* low-density amorphous InGaZnO4 (5.24 g/cm³), Ga atom (bonded to 4 O at 1.82 to 1.90 Å), quenched, defect-free, sample ID 6: DFT-r2SCAN (remark: such values missed their lab check; a learned potential made the glass) ⁷¹Ga quadrupolar coupling constant C_Q -18.9 MHz, electric-field-gradient (EFG) asymmetry η 0.62
* amorphous In-Ga-Zn oxide (In:Ga:Zn = 2:2:1), Ga atom (bonded to 5 O at 1.84 to 2.24 Å), defect-free, quenched sample 1: HSE06 on r²SCAN geometries (remark: such values missed their lab check; a learned potential made the glass) ⁷¹Ga quadrupolar coupling constant C_Q -18.8 MHz
* In-Ga-Zn oxide (amorphous, 3:2:1 metal atomic ratio), Ga atom (bonded to 5 O; 3.98 Å from the defect) at interstitial H (charge +1; as a hydroxyl; nearest metals In at 2.4 Å, In at 2.6 Å, Ga at 2.6 Å, Ga at 2.6 Å and Zn at 2.7 Å): DFT-r2SCAN (remark: such values missed their lab check; a learned potential made the glass) ⁷¹Ga quadrupolar coupling constant C_Q 20.9 MHz, electric-field-gradient (EFG) asymmetry η 0.43
* In-Ga-Zn oxide (amorphous, 5:1:3 metal atomic ratio), Ga atom (bonded to 4 O; 2.40 Å from the defect) at interstitial H (charge -1; as a hydroxyl; nearest metals Ga at 2.4 Å, Ga at 2.6 Å, Zn at 2.6 Å, In at 2.7 Å and In at 2.8 Å): DFT-r2SCAN (remark: such values missed their lab check; a learned potential made the glass; it may ionize in a larger cell; metals trap two of the electrons, and in HSE06 such forms are almost never as stable as charge +1; includes a lasting rearrangement of the glass) ⁷¹Ga quadrupolar coupling constant C_Q 9.3 MHz, electric-field-gradient (EFG) asymmetry η 0.53
* In-Ga-Zn oxide (amorphous, 1:1:4 metal atomic ratio), Ga atom (bonded to 4 O; 3.73 Å from the defect) at an O vacancy holding two H (charge +2; as one H on metal and a hydroxyl; the missing O was bonded to 4 Zn; nearest metals Zn at 2.0 Å, Zn at 2.3 Å, Zn at 2.3 Å, Zn at 2.3 Å and Zn at 3.5 Å): DFT-r2SCAN (remark: such values missed their lab check; a learned potential made the glass) ⁷¹Ga quadrupolar coupling constant C_Q 16.3 MHz, electric-field-gradient (EFG) asymmetry η 0.70
* a-InGaO (In:Ga = 1:5), Ga atom (bonded to 4 O; 2.52 Å from the defect) at interstitial H (charge -1; as a hydroxyl; nearest metals Ga at 2.5 Å, In at 2.6 Å, Ga at 2.7 Å, Ga at 3.0 Å and Ga at 3.1 Å): DFT-r2SCAN (remark: such values missed their lab check; a learned potential made the glass; metals trap two of the electrons, and in HSE06 such forms are almost never as stable as charge +1) ⁷¹Ga quadrupolar coupling constant C_Q -22.0 MHz, electric-field-gradient (EFG) asymmetry η 0.83
* In-Ga-Zn oxide (amorphous, 1:3:2 metal atomic ratio), Ga atom (bonded to 5 O at 1.86 to 2.09 Å), quenched, defect-free, sample ID 5: LAK on r²SCAN geometries (remark: such values missed their lab check; a learned potential made the glass) ⁷¹Ga quadrupolar coupling constant C_Q 13.4 MHz
* a-GaZnO (Ga:Zn = 5:1), Ga atom (bonded to 4 O; 3.70 Å from the defect) at an O vacancy holding one H (charge -1; as H on metal; the missing O was bonded to 3 Ga; nearest metals Ga at 1.5 Å, Ga at 1.7 Å, Ga at 1.9 Å, Ga at 3.3 Å and Ga at 3.5 Å): LAK on r²SCAN geometries (remark: such values missed their lab check; a learned potential made the glass; metals trap two of the electrons, and in HSE06 such forms are almost never as stable as charge +1) ⁷¹Ga quadrupolar coupling constant C_Q 28.0 MHz
* Ga2O3 in the amorphous phase, Ga atom (bonded to 4 O at 1.87 to 1.91 Å), quenched, defect-free, sample ID 3: DFT-r2SCAN (remark: such values missed their lab check; a learned potential made the glass) ⁷¹Ga quadrupolar coupling constant C_Q 12.7 MHz, electric-field-gradient (EFG) asymmetry η 0.36